First-principles data

| Formula | Case | Theory | Remark | Passivation reaction energy (negative if exothermic) exchanging atoms with grey As and Si (Fermi level at mid-gap of Si0.75Ge0.25) [eV] |
|---|---|---|---|---|
| a Si dangling bond (backed by two Si and one O) with As in place of the Si near the interface of SiO2 on Si0.75Ge0.25(001) strained to Si | 0.8 Å into the Si0.75Ge0.25 from interface 2 | r2SCAN | one site in one model; not checked against measurements | 0.06 |